Simulation summary

At the r2SCAN+rVV10 level, a rhombohedral CdCl2(0001)/trigonal Ge2Sb2Te5(0001) junction, lattice match 2 shows an ideal work of separation (W_sep) of 0.193 J m-2, a shortest distance across the interface of 3.61 Å and an interface dipole potential step ΔV of -0.0139 eV. At the DFT-r2SCAN level, cubic Sc6Al2O(311) surface [Fm-3m, no. 225] shows a work function φ of 3.31 eV.